{"formula": "La2SbTe3", "sg": "P4/nmm", "case": "P_Te defect (site 1 of 3), P doping level: 16.7%", "xc": "HSE06", "density of states within about 0.4 eV of the Fermi level [states/eV per atom]": 0.141}
{"formula": "Co7Cu3", "sg": "P-6m2", "xc": "LDA", "density of states within about 0.4 eV of the Fermi level [states/eV per atom]": 1.068, "spin polarisation near the Fermi level [%]": -44.17, "largest spin moment on one atom [μB]": 1.515}